first intermediate of H₂O₂-mediated aqueous oxidation of the Ge-Si bond in GeH(OH)₂-SiH₃, a cluster representing SiGe, 3 further explicit waters, etchant at 1 mol/L, multistep oxidation; at this point: with the bond whole by ωB97M-V/SMD//B3LYP-D4 -> Ge-Si Wiberg bond order (bond to the leaving group) 0.43, intrinsic atomic orbital charge on the central Ge 0.72 e, intrinsic atomic orbital charge on the leaving Si 0.82 e
bixbyite In₂O₃, Vac_{In}-Zn_{In}, In sites: CN = 6 to O, d_avg = 2.18 Å, and CN = 6 to O, d_avg = 2.19 Å, M = 2 μB (q = 0), 1 μB (q = -1) by DD-r2SCAN (remark: the carrier changes its orbital on the way; from an extrapolated curve; such barriers missed their lab check, and real ones can be far lower) -> classical capture barrier from the configuration-coordinate curves (electron capture at charge 0) 0.03 eV, Marcus capture barrier (electron capture at charge 0) 0.01 eV
gallium zinc oxide (amorphous, 1 Ga per 2 Zn), O atom (bonded to 1 Ga and 3 Zn; 2.85 Å from the defect) at an O vacancy holding one H (charge +1; as H on metal; the missing O was bonded to 1 Ga and 3 Zn; nearest metals Ga at 1.8 Å, Zn at 2.0 Å, Zn at 2.3 Å, Zn at 3.1 Å and Ga at 3.4 Å) by DFT (r2SCAN) (remark: not checked against measurements; a learned potential made the glass; includes a lasting rearrangement of the glass; without the cell's charged background, about 0.2 eV higher per unit of positive charge; with the core hole its sign may differ) -> initial-state O 1s binding-energy shift (relative to its element's mean in the defect-free film) 0.33 eV, initial-state O 1s binding-energy shift (relative to the same atom without the defect) -0.11 eV
N dangling bond (back-bonded to two Si atoms) with added Cl near the Si₄O₅N₂/Si(001) interface, distance from interface 2 into the amorphous Si₄O₅N₂: 4.5 Å by hybrid DFT (HSE06) (remark: one site in one model; the site was built around H, so may be tight; a lower structure may be missing; not checked against measurements) -> binding energy (positive if bound) relative to a free Cl atom (charge 0 before and after) 2.43 eV, binding energy (positive if bound) relative to a free Cl atom (Fermi level at the VBM of Si) 2.08 eV, binding energy (positive if bound) relative to a free Cl atom (Fermi level at mid-gap of Si) 1.52 eV, binding energy (positive if bound) relative to a free Cl atom (Fermi level at the CBM of Si) 0.96 eV